r2SCAN meta-GGA run on tetragonal KPd2Sb2 (I4/mmm, no. 139) finished: magnetic moment per atom = 0.00 Bohr magnetons per atom
r2SCAN meta-GGA run on monoclinic Cd4In2Li7P7 (Cm, no. 8) finished: magnetic moment per atom = 0.00 Bohr magnetons per atom
r2SCAN+rVV10 run on monoclinic Cl2Co2O3Te (P2_1/m, no. 11) finished: magnetic moment per atom = 0.00 Bohr magnetons per atom
r2SCAN+U run on tetragonal Co2O5S (I4_1/amd, no. 141) finished: magnetic moment per atom = 0.00 Bohr magnetons per atom
r2SCAN+rVV10 run on spinel cadmium aluminum oxide finished: magnetic moment per atom = 0.00 Bohr magnetons per atom
DFT (PBE) run on triclinic As2Mg5O10 (P-1, no. 2) finished: magnetic moment per atom = 0.00 Bohr magnetons per atom
r2SCAN+D4 run on monoclinic Cl2Hg3O2 (P2_1/c, no. 14) finished: magnetic moment per atom = 0.00 Bohr magnetons per atom
r2SCAN meta-GGA run on rhombohedral Fe2NiO6Os (R3, no. 146) finished: magnetic moment per atom = 0.00 Bohr magnetons per atom
r2SCAN meta-GGA run on Si (I-42d) finished: magnetic moment per atom = 0.00 Bohr magnetons per atom
r2SCAN meta-GGA run on tetragonal NPaS (P4/nmm, no. 129) finished: magnetic moment per atom = 0.00 Bohr magnetons per atom
r2SCAN+rVV10 run on rhombohedral I2InK (R-3m, no. 166) finished: magnetic moment per atom = 0.00 Bohr magnetons per atom
r2SCAN meta-GGA run on orthorhombic As6Cs3Fe4Mn2 (Immm, no. 71) finished: magnetic moment per atom = 0.00 Bohr magnetons per atom
HSE06 hybrid DFT run on ilmenite magnesium titanium trioxide finished: magnetic moment per atom = 0.00 Bohr magnetons per atom
r2SCAN meta-GGA run on orthorhombic B4Co2MnMo3 (Pmm2, no. 25) finished: magnetic moment per atom = 0.18 Bohr magnetons per atom
r2SCAN+rVV10 run on AuBr3 (P21/c) finished: magnetic moment per atom = 0.00 Bohr magnetons per atom
r2SCAN meta-GGA run on Mg5(OH)10·18H2O (P1) finished: magnetic moment per atom = 0.00 Bohr magnetons per atom